Within DFT (PBEsol), Ba3Ga2O6 (I4/mmm) is found to have a volume of 15 Å³ per atom.